Computed values

| formula | symmetry | case | method | remark | result |
|---|---|---|---|---|---|
| underdense amorphous InGaZnO4 of density 4.75 g/cm³ | - | Zn atom (neighbours O at 1.89, 1.90 and 1.97 Å; H at 1.84 Å; nearest metal Zn at 2.80 Å; 1.84 Å from the defect) at an O vacancy holding two H (charge +2; as one H on metal and a hydroxyl; the missing O was bonded to 1 In and 3 Zn; nearest metals Zn at 1.9 Å, In at 1.9 Å, Zn at 2.0 Å, Zn at 3.1 Å and Zn at 3.2 Å) | LAK ΔSCF on r2SCAN geometries | not checked against measurements; a learned potential made the glass; without the cell's charged background, about 0.2 eV higher per unit of positive charge | zinc 2p core-level binding energy minus its mean value in the film without defects 0.02 eV |
| amorphous ternary oxide containing gallium and zinc in a mole ratio of 1 to 2 | - | Zn atom (neighbours O at 1.87, 1.93, 2.04 and 2.14 Å; nearest metal Ga at 2.83 Å; 2.54 Å from the defect) at an O vacancy (charge +2; the missing O was bonded to 1 Ga and 2 Zn; nearest metals Zn at 2.1 Å, Ga at 2.5 Å, Zn at 2.5 Å, Ga at 2.6 Å and Ga at 3.7 Å) | LAK ΔSCF on r2SCAN geometries | not checked against measurements; a learned potential made the glass; without the cell's charged background, about 0.2 eV higher per unit of positive charge | zinc 2p core-level binding energy minus its mean value in the film without defects 0.54 eV |
| amorphous mixed oxide of indium, gallium and zinc in the atomic proportions 1:2:1 | - | Zn atom (neighbours O at 1.91, 1.94 and 2.18 Å; H at 1.61 Å; nearest metal Ga at 3.14 Å; 1.61 Å from the defect) at interstitial H (charge -1; as H on metal; nearest metals Zn at 1.6 Å, In at 1.9 Å, Ga at 2.8 Å, In at 2.9 Å and In at 2.9 Å) | HSE06 ΔSCF on r2SCAN geometries | not checked against measurements; a learned potential made the glass; usually not the lowest form at this charge; without the cell's charged background, about 0.2 eV higher per unit of positive charge | zinc 2p core-level binding energy minus its mean value in the film without defects -0.12 eV |
| a-Al2O3/a-InGaZn4O7 stack | - | Zn atom (bonded to 1 H at 1.80 Å and 3 O at 1.90 to 2.15 Å; bonded to the added H; 0.1 Å into the amorphous InGaZn4O7 from the interface) at an O vacancy with added 2 H (charge +2; 0.1 Å into the amorphous Al2O3 from the interface) in a stack | r2SCAN ΔSCF on HSE06 geometries | atoms' shifts narrowly missed their lab check; one small model of the interface; includes a wider rearrangement of the stack; atoms move off their sites | Zn 2p core-electron binding energy shift (ΔCEBE), zeroed at the interior average of the amorphous InGaZn4O7 film without the defect 1.06 eV |
| amorphous mixed oxide of indium, gallium and zinc in the atomic proportions 1:3:2 | - | Zn atom (neighbours O at 1.98, 2.00, 2.02 and 2.07 Å; nearest metal Ga at 3.03 Å), defect-free, quenched sample 3 | r2SCAN ΔSCF | not checked against measurements; a learned potential made the glass | zinc 2p core-level binding energy minus its mean value in the film without defects -0.20 eV |
| wurtzite ZnO | P63mc | vacancy of O next to a vacancy of Zn, charge 0, atom: Zn with 4 O at 1.89 to 2.02 Å, 3.1 Å from the defect | PBEsol ΔSCF on r2SCAN geometries | such values missed their lab check, which had only other elements | binding-energy shift of the Zn 2p photoemission peak from its position in the defect-free material -0.42 eV |
| amorphous mixed oxide of indium, gallium and zinc in the atomic proportions 2:1:1 | - | Zn atom (with a share of the trapped electrons; neighbours O at 1.94 and 2.07 Å; H at 1.77 Å; nearest metal In at 2.56 Å; 1.47 Å from the defect) at an O vacancy holding one H (charge -1; as H on metal; the missing O was bonded to 2 In and 2 Zn; nearest metals Zn at 1.5 Å, Zn at 2.1 Å, In at 2.5 Å, In at 2.5 Å and In at 2.9 Å) | r2SCAN ΔSCF | not checked against measurements; a learned potential made the glass; it may ionize in a larger cell; metals trap two of the electrons, and in HSE06 such forms are almost never as stable as charge +1; includes a lasting rearrangement of the glass; without the cell's charged background, about 0.2 eV higher per unit of positive charge | zinc 2p core-level binding energy minus its mean value in the film without defects 0.24 eV |
| amorphous In-Ga-Zn oxide (In:Ga:Zn = 10:1:1) | - | Zn atom (neighbours O at 1.91, 1.93, 1.98 and 2.03 Å; nearest metal In at 3.05 Å; 2.22 Å from the defect) at interstitial H (charge +1; as a hydroxyl; nearest metals Zn at 2.2 Å, In at 2.6 Å, In at 2.7 Å, In at 2.8 Å and In at 2.9 Å) | LAK ΔSCF on r2SCAN geometries | not checked against measurements; a learned potential made the glass; without the cell's charged background, about 0.2 eV higher per unit of positive charge | zinc 2p core-level binding energy minus its mean value in the film without defects 0.14 eV |
| amorphous mixed oxide of indium, gallium and zinc in the atomic proportions 1:1:4 | - | Zn atom (neighbours O at 1.91, 1.91, 1.93 and 2.13 Å; nearest metal Zn at 2.71 Å), defect-free, quenched sample 4 | LAK ΔSCF on r2SCAN geometries | not checked against measurements; a learned potential made the glass | zinc 2p core-level binding energy minus its mean value in the film without defects -0.01 eV |
| amorphous ternary oxide containing gallium and zinc in a mole ratio of 1 to 5 | - | Zn atom (neighbours O at 1.93, 1.93 and 2.01 Å; H at 1.78 Å; nearest metal Zn at 2.71 Å; 1.78 Å from the defect) at an O vacancy holding one H (charge +1; as H on metal; the missing O was bonded to 4 Zn; nearest metals Zn at 1.8 Å, Zn at 1.9 Å, Zn at 1.9 Å, Zn at 2.7 Å and Ga at 3.8 Å) | LAK ΔSCF on r2SCAN geometries | not checked against measurements; a learned potential made the glass; without the cell's charged background, about 0.2 eV higher per unit of positive charge | zinc 2p core-level binding energy minus its mean value in the film without defects 0.51 eV |
| amorphous ternary oxide containing indium and zinc in a mole ratio of 1 to 1 | - | Zn atom (neighbours O at 1.95, 1.96, 2.00 and 2.12 Å; nearest metal Zn at 2.82 Å), defect-free, quenched sample 1 | HSE06 ΔSCF on r2SCAN geometries | not checked against measurements; a learned potential made the glass | zinc 2p core-level binding energy minus its mean value in the film without defects 0.25 eV |
| amorphous ternary oxide containing indium and zinc in a mole ratio of 1 to 3 | - | nearest metal to an H on metal at an O vacancy holding two H (charge 0) | HSE06 ΔSCF on r2SCAN geometries | not checked against measurements; a learned potential made the glass; some sites include a lasting rearrangement of the glass | mean Zn 2p core-level binding-energy shift over 7 Zn sites (relative to the Zn mean in the defect-free film) 0.18 eV; lowest shift in Zn 2p core-electron binding energy (ΔCEBE) among 7 zinc sites, measured from the zinc mean in the defect-free film -0.04 eV; Zn 2p core-level binding energy shift relative to the Zn average in the defect-free film (maximum over 7 sites where the atom is Zn) 0.34 eV; 1σ spread of the Zn 2p core-level binding-energy shift over 7 sites where that atom is Zn 0.13 eV |
| a-HfO2/a-InGaZn4O7 stack | - | Zn atom (bonded to 4 O at 1.95 to 2.06 Å; 3.2 Å from the defect's centre; 1.8 Å into the amorphous InGaZn4O7 from the interface) at an O vacancy with added 2 H (charge +4; 1.2 Å into the amorphous InGaZn4O7 from the interface) in a stack | PBEsol ΔSCF on HSE06 geometries | atoms' shifts narrowly missed their lab check; one small model of the interface; includes a wider rearrangement of the stack; the passivant doesn't stay bonded at the defect | Zn 2p core-level shift relative to the same atom in the defect-free structure 0.68 eV; Zn 2p binding-energy shift excluding final-state screening, vs. the same atom with no defect 0.65 eV; contribution of final-state screening to the zinc 2p XPS shift compared with the same atom without the defect 0.03 eV |
| amorphous mixed oxide of indium, gallium and zinc in the atomic proportions 2:1:2 | - | Zn atom (with a share of the trapped electrons; neighbours O at 1.92, 1.98 and 2.07 Å; nearest metal In at 2.62 Å; 4.04 Å from the defect) at interstitial H (charge -1; as a hydroxyl; nearest metals Zn at 2.4 Å, Zn at 2.4 Å, Zn at 2.6 Å, In at 2.9 Å and In at 3.0 Å) | r2SCAN ΔSCF | not checked against measurements; a learned potential made the glass; it may ionize in a larger cell; metals trap two of the electrons, and in HSE06 such forms are almost never as stable as charge +1; includes a lasting rearrangement of the glass; without the cell's charged background, about 0.2 eV higher per unit of positive charge | zinc 2p core-level binding energy minus its mean value in the film without defects -0.74 eV |
| amorphous ternary oxide containing indium and zinc in a mole ratio of 1 to 5 | - | Zn atom (with a share of the trapped electrons; neighbours O at 1.94, 1.94 and 2.03 Å; nearest metal In at 2.68 Å; 1.68 Å from the defect) at an O vacancy (charge 0; the missing O was bonded to 1 In and 4 Zn; nearest metals Zn at 1.7 Å, Zn at 1.7 Å, In at 2.3 Å, Zn at 2.3 Å and Zn at 2.4 Å) | LAK ΔSCF on r2SCAN geometries | not checked against measurements; a learned potential made the glass; it may ionize in a larger cell | zinc 2p core-level binding energy minus its mean value in the film without defects -0.18 eV |
| amorphous mixed oxide of indium, gallium and zinc in the atomic proportions 3:1:2 | - | Zn atom (neighbours O at 1.98, 2.00, 2.09 and 2.33 Å; H at 1.67 Å; nearest metal Ga at 2.99 Å; 1.67 Å from the defect) at an O vacancy holding one H (charge -1; as H on metal; the missing O was bonded to 2 In, 1 Ga and 1 Zn; nearest metals Ga at 1.9 Å, Zn at 1.9 Å, In at 2.1 Å, In at 2.3 Å and In at 3.7 Å) | HSE06 ΔSCF on r2SCAN geometries | not checked against measurements; a learned potential made the glass; metals trap two of the electrons, and in HSE06 such forms are almost never as stable as charge +1; without the cell's charged background, about 0.2 eV higher per unit of positive charge | zinc 2p core-level binding energy minus its mean value in the film without defects 0.21 eV |
| amorphous ternary oxide containing indium and zinc in a mole ratio of 2 to 1 | - | Zn atom (neighbours O at 1.91, 1.96, 2.04 and 2.06 Å; nearest metal In at 3.02 Å; 2.45 Å from the defect) at interstitial H (charge +1; as a hydroxyl; nearest metals Zn at 2.4 Å, Zn at 2.5 Å, In at 2.6 Å, In at 2.7 Å and In at 2.9 Å) | r2SCAN ΔSCF | not checked against measurements; a learned potential made the glass; without the cell's charged background, about 0.2 eV higher per unit of positive charge | zinc 2p core-level binding energy minus its mean value in the film without defects 0.44 eV |